{"compound": "rock-salt scandium monoselenide", "space_group": "No. 225", "system": "+0.75% biaxial strain in the (110) plane", "method": "MS2", "calculated E_gap [eV]": 0.0}
{"compound": "Li2LaBiTe4", "space_group": "No. 10", "method": "PBEsol", "static εr": 50}
{"compound": "HfSnO4", "space_group": "I-4m2", "method": "PBEsol", "calculated E_gap [eV]": 3.2}
{"compound": "Y3Zn", "space_group": "P4/mmm", "method": "PET-OMat-S (machine-learned potential)", "arithmetic mean of the Voigt and Reuss shear moduli [GPa]": 24.44, "Young's modulus E in the Hill approximation [GPa]": 61.68, "C11 [GPa]": 70.35, "C12 [GPa]": 32.82, "C13 [GPa]": 31.17, "C33 [GPa]": 59.48}
{"compound": "Ga2SeTe2", "space_group": "No. 166", "method": "optB88-vdW", "remark": "without LO-TO splitting", "highest-frequency Γ mode without LO–TO splitting [cm-1]": 165}
{"compound": "anti-ThCr2Si2-type Er2BiO2", "method": "PBEsol", "heat of formation [eV per atom]": -2.6}
{"compound": "InGa2Al2As5", "space_group": "No. 8", "method": "PBEsol", "frequency of the lowest Γ-point optical mode (negative values denote imaginary frequencies) [cm-1]": 51.92}
{"compound": "Rb2K2OBr2", "space_group": "I4/mmm", "method": "BLYP+D3", "electron effective mass [mₑ]": 0.37}
{"compound": "MoZr2C3", "space_group": "No. 156", "method": "HSE06", "heat of formation [eV per atom]": 0.0}
{"compound": "Ba3HfZr2O9", "space_group": "No. 164", "method": "r²SCAN+D3(BJ)-ATM", "average volume per atom [Å3/atom]": 15}
{"compound": "TaNb6Au", "space_group": "No. 200", "method": "BEEF-vdW", "average volume per atom [Å3/atom]": 18}
{"compound": "Si3C", "space_group": "Imm2", "method": "PBEsol", "heat of formation [eV per atom]": 0.4}